{"compound": "the intermediate in the aqueous oxidation of the Si-Si bond of SiF3-SiH3 (a cluster model of silicon) by ClO⁻", "system": "3 further explicit waters, etchant at 1 mol/L, multistep oxidation; at this point: adduct", "method": "ωB97M-V/SMD//B3LYP-D4", "Si-Si Wiberg bond order (bond to the leaving group)": 0.88, "intrinsic atomic orbital charge on the central Si [e]": 1.65, "intrinsic atomic orbital charge on the leaving Si [e]": 0.25, "Si-O Wiberg bond order (new bond)": 0.69}
{"compound": "(0001) surface of β-Si3N4 bearing 6.0 NH2 and 6.0 NH per square nanometer", "system": "band of the antisymmetric N-H stretch of hydrogen-bonded NH2 bonded to Ru and Si (one mode per cell) at the reacting site after the step Ru(dmbd)(CO)3 → Ru(dmbd)(CO)2* + CO (dmbd = 2,3-dimethylbutadiene), cell covering 1.5 square nanometres", "method": "DFT-PBEsol", "remark": "such values missed their lab check in r2SCAN+rVV10; the product may have lower forms", "harmonic wavenumber [cm-1]": 3384}